At the transition-state theory on optB88-vdW//r²SCAN+rVV10 (no better than guessing on published processes) level, the initial uptake of (1-ethyl-1,4-cyclohexadiene)(ethylbenzene)ruthenium after the inhibitor acetylacetone (enol) (100 Pa; a layer with a one-molecule gap in each cell wherever it stays) on bare TiN(100) versus amorphous SiO2 with 4.1 OH per nm² (precursor at 10 Pa) (remark: r2SCAN+rVV10 missed its lab check on sticking probabilities; first steps on ideal surfaces, not a film's selectivity; one patch of a glass that a learned potential made; the reference surface relaxed to a lower form; the slab has a lower form; this approach missed its lab check on selectivity; uptake on SiO2 is rough; uptake on TiN(100) is rough) shows a lg of the uptake rate on TiN(100) relative to that on SiO₂, at 150 °C of -21.4.